Simulation summary

When Ga on Si's site next to N on O's site in alpha-quartz SiO2 (space group P3221) (charge 0, spin 1, about C1 symmetry, nucleus: O with 2 Si at 1.59 to 1.62 Å, 2.63 Å from the atom with the most spin) is calculated with PBEsol on HSE06 geometries, the ¹⁷O isotropic hyperfine coupling constant is -7.31 MHz, the ¹⁷O dipolar hyperfine coupling T (A∥ = a<sub>iso</sub> + 2T) is -3.32 MHz, the ¹⁷O NQCC is -4.71 MHz and the site spin magnetisation (Voronoi-cell integration) is 0.046 electrons.
When an O atom (neighbours Ga at 1.93 Å (which has 4 O), In at 2.10 Å (5 O), Zn at 2.23 Å (4 O), In at 2.28 Å (5 O)) in low-density a-InGaZnO<sub>4</sub> (ρ = 5.24 g/cm³) (sample 4, generated by quenching, no defect introduced, smeared by 1 eV, energy axis anchored to the peak position measured for ZnO) is calculated with r2SCAN with a full core hole (remark: such values missed their lab check; a learned potential made the glass), the oxygen K-edge XAS onset (0.25 Mb cross-section threshold) is 531.84 eV, the center of gravity of the O K-edge absorption from 528 to 548 eV is 538.41 eV, the O K-edge XANES peak energy (peak 1 of 4) is 533.3 eV, the absorption peak position E<sub>peak</sub> at the O K edge (peak 2 of 4) is 537.4 eV, the O K-edge XANES peak position (peak 3 of 4) is 539.8 eV and the O K-edge NEXAFS peak position (4th of 4) is 541.9 eV.
We ran HISS + one-dimensional multiphonon theory with HSE06 coupling on the point defect In<sub>Hf</sub> in m-HfO<sub>2</sub> (net spin moment: 1 μB for charge 0, 0 μB for charge -1) (remark: the same atoms are lower as another defect; the host also self-traps holes; from an extrapolated curve; near or past the s-wave limit, so it only shows fast capture; such values missed their lab check badly, and real capture can be far faster) and found that its σ<sub>p</sub> (direct multiphonon, 300 K, q = -1) is 9.5e-13 cm².
When gaseous CH2FCH=CH2 (name: 3-fluoropropene) is calculated with binary-encounter-Bethe (BEB) theory on Hartree-Fock orbitals with an ωB97M-V threshold (remark: not checked against measurements), the electron impact energy at maximum σ<sub>ion</sub> is 86 eV.